When the removal of H₂O from gaseous SbCl₃(OH₂) to leave SbCl₃ is calculated with CCSD(T)//ωB97X-D3(BJ) (remark: not checked against measurements), the BDE at 0 K is 0.26 eV.

We ran PBE0-D3(BJ)//ωB97X-D3(BJ) on CoCl₂(NH₃) → CoCl(NH₃) + Cl (gas phase) (remark: not checked against measurements) and found that its BDE at 0 K is 3.70 eV.

When the gas-phase dissociation Co(CO)2(NO)(CNMe) → Co(CO)2(NO) + CNMe (CNMe: methyl isocyanide) is calculated with B2GP-PLYP-D3(BJ)//ωB97X-D3(BJ) (remark: not checked against measurements), the BDE at 0 K is 1.81 eV.

When the removal of O₂CH from gaseous Mo(O₂CH)₂ to leave Mo(O₂CH) is calculated with B2GP-PLYP-D3(BJ)//ωB97X-D3(BJ) (remark: not checked against measurements), the BDE at 0 K is 5.67 eV.

When the removal of CH₃ from gaseous CF₃OCH₃ to leave CF₃O (parent molecule: methyl trifluoromethyl ether) is calculated with PBE0-D3(BJ)//ωB97X-D3(BJ) (remark: not checked against measurements), the BDE at 0 K is 3.96 eV.

When the gas-phase dissociation PO(OMe) → PO + OCH3 is calculated with r²SCAN-D4//ωB97X-D3(BJ) (remark: not checked against measurements), the BDE at 0 K is 4.11 eV.

We ran PBE0-D3(BJ)//ωB97X-D3(BJ) on GeH₂(AsH₃) → GeH(AsH₃) + H (gas phase) (remark: not checked against measurements) and found that its BDE at 0 K is 2.82 eV.

When the gas-phase dissociation SnH2(PH3) → SnH2 + PH3 is calculated with ωB97M-V//ωB97X-D3(BJ) (remark: not checked against measurements), the BDE at 0 K is 0.56 eV.

We ran ωB97M-V//ωB97X-D3(BJ) on C₆F₁₄ → CF₃CFCF₂CF₂CF₂CF₃ + F (gas phase) (parent molecule: perfluorohexane) (remark: not checked against measurements) and found that its BDE at 0 K is 4.91 eV.

We ran ωB97M-V//ωB97X-D3(BJ) on TaFCl → TaF + Cl (gas phase) (remark: not checked against measurements; a ground state's spin is unsure) and found that its BDE at 0 K is 4.82 eV.

We ran ωB97M-V//ωB97X-D3(BJ) on the gas-phase dissociation ZnEt(CF3) → Zn(CF3) + C2H5 (remark: not checked against measurements) and found that its BDE at 0 K is 2.91 eV.

When the gas-phase dissociation SnMe3(O2CH) → SnMe2(O2CH) + CH3 is calculated with B2GP-PLYP-D3(BJ)//ωB97X-D3(BJ) (remark: not checked against measurements), the BDE at 0 K is 2.93 eV.